DFT results

When the barium-niobium pair (Ba$_\text{Hf}$–Nb$_\text{Hf}$) in monoclinic hafnium oxide (charge 0, spin 1/2, about C1 symmetry, nucleus: Hf with 7 O at 1.97 to 2.46 Å, 2.26 Å from the atom with the most spin) is calculated with DD-PBE0 on HSE06 geometries (remark: this charge is never the stable one), the spin density integrated over the atom's Voronoi cell is -0.013 electrons.